First-principles data

Q: What does r²SCAN give for La_Rh^{0} in rhombohedral Rh3La2Ge (R-3m) (24-atom simulation cell)?
A: The avg. 1NN radial relaxation around the defect (+ outward, − inward) is 0.124 Å and the displacement d_max of the most displaced host atom is 0.261 Å.

Task: estimate the PET-MAD-S 1.6 (machine-learned potential) result for monoclinic In7P4As3 (Cm).
Answer: formation energy from the elements -0.37 eV/atom

Q: What does BEEF-vdW give for the (100) surface of MnCu4S5 (I-4) (4.0 Å film)?
A: The density of states N(E) averaged over approximately EF ± 0.2 eV is 0.420 states/eV per atom, the degree of spin polarisation around EF is 15.52 % and the largest local spin magnetic moment μ_spin is 1.856 μ_B.

Task: estimate the r²SCAN result for hexagonal SnGaMg14 (P-6m2).
Answer: a-axis length 6.328 Å and cell parameter along the c axis 10.14 Å

Task: estimate the LDA result for In_Pd in tetragonal Pd2Ti (I4/mmm) (1 out of 18) (remark: doubtful: it includes the strain energy of another functional's geometry).
Answer: substitutional energy -0.10 eV

Task: estimate the SOGGA result for Na substituting for Ti in D019 Ti3In (P63/mmc) (8.33% Na).
Answer: density of states N(E) averaged over approximately EF ± 0.4 eV 1.297 states/eV per atom

Task: estimate the PBEsol result for a (10-10) slab of hexagonal Fe3Y2Si (P63/mmc) (8.8-Å-thick slab) (remark: doubtful: the result may have an error that comes from the set-up or the analysis).
Answer: largest local spin magnetic moment μ_spin 2.073 μ_B

Task: estimate the r²SCAN result for Cu_S^{0} (3-fold site) in orthorhombic GaCuZrS3 (Cmcm) (36-atom host supercell, chemical potentials taken from the elemental phases).
Answer: energy of formation 3.51 eV

Task: estimate the GFN1-xTB (tight binding) result for monoclinic MoZr2SnS8 (C2/m).
Answer: density of states N(E) averaged over approximately EF ± 0.4 eV 0.426 states/eV per atom

Task: estimate the r²SCAN+rVV10 result for hexagonal SnNi2Te2 (P63/mmc).
Answer: theoretical energy gap 0.00 eV

Task: estimate the HSE06 result for orthorhombic Ge2N2S (Cmc21).
Answer: crystallographic density Dx 4.317 g/cm3, mean NN distance 1.901 Å, a-axis length 10.66 Å, length of lattice vector b 5.790 Å, cell parameter along the c axis 5.119 Å and mean interatomic distance between sulfur and its 2 nearest neighbouring atoms 2.209 Å

Task: estimate the r²SCAN result for double perovskite TaGaSr2O6 (Fm-3m).
Answer: a-axis length 7.893 Å